First-principles data

monoclinic MoO₂
functional: r2SCAN
density: 6.47 g/cm³
energy relative to competing phases: -56 meV atom⁻¹
atomization energy per atom: 5.88 eV/atom
N(E_F): 0.16 per eV per atom
experiment: density 6.47 g/cm³ (given as specific gravity), cohesive energy 6.03 eV per atom (heats of formation)

Cr₃Si (#223)
functional: PBEsol
density: 6.87 g/cm³
energy relative to competing phases: -155 meV atom⁻¹
N(E_F): 0.65 per eV per atom
experiment: density 6.46 g/cm³ (X-ray density)

KCa₈Cu₇F₃₂ (#65)
functional: r2SCAN+U
density: 3.74 g/cm³
energy relative to competing phases: 45 meV atom⁻¹

ScF₃ (#62)
functional: r2SCAN
density: 3.98 g/cm³
energy relative to competing phases: 33 meV atom⁻¹
atomization energy per atom: 5.89 eV/atom
experiment: density 4 g/cm³ (ScF3(II), orthorhombic, X-ray density, metastable phase made at 100 kbar); ScF3 (Pm-3m): cohesive energy 5.86 eV per atom (heats of formation)